Simulation summary

Task: estimate the rVV10 result for C7H7NO2Se4 in P21/c (on the lattice of C7H7NO2S4).
Answer: electron effective mass m* 2.28 m0

Task: estimate the rev-vdW-DF2 result for TaSe2 (tantalum diselenide) in R-3m (+0.8% [1-100] uniaxial strain).
Answer: density of electronic states g(E) within roughly 0.2 eV on either side of the Fermi level 0.554 states/eV per atom, mean Fermi speed 4.924 10⁵ m/s, strain energy per atom 0.514 meV/atom and longitudinal stress in uniaxial tension (+) or compression (−) 0.932 GPa

Q: What does HSE06 give for Mg2Ti2Ir2InAl in P-4m2 ((001) biaxial strain, ε_∥ = +1%, ε_⊥ = 0)?
A: The computed minimum direct energy gap is 1.534 eV, the median of the optical transition energies is 3.436 eV, the strain energy per atom is 2.831 meV/atom and the mean in-plane stress σ_∥ (positive = tensile) is 3.201 GPa.

Task: estimate the PBEsol result for Mn3Ge in Pm-3m (+3% uniaxial strain along [001], other dimensions held).
Answer: atomic orbital magnetic moment (most magnetic element) 0.012 μ_B, strain energy per atom 7.398 meV/atom and longitudinal stress in uniaxial tension (+) or compression (−) 6.843 GPa

Q: What does PBEsol give for Cr2C (dichromium carbide) in I4/mcm?
A: The D_calc is 7.337 g/cc, the mean distance to the closest neighbouring atom is 2.112 angstrom, the a-axis lattice constant is 4.844 angstrom, the length of lattice vector c is 4.475 angstrom and the ⟨d_NN⟩ (Cr site, 4-fold coordination) is 2.112 angstrom.

Task: estimate the MACE-MPA-0 (machine-learned potential) result for Y3AuIn5 in P-62m.
Answer: incompressibility 58 GPa

Task: estimate the HSE06 result for Cd3S2Se in R3m.
Answer: computed minimum direct energy gap 1.726 eV and orientationally averaged effective hole mass (harmonic average) 0.380 m0

Q: What does WC+SOC give for Ti3Ga in I4/mmm ((001) biaxial strain, ε = +3%)?
A: The density of electronic states g(E) within roughly 0.2 eV on either side of the Fermi level is 1.053 states/eV per atom and the mean Fermi speed is 2.250 10⁵ m/s.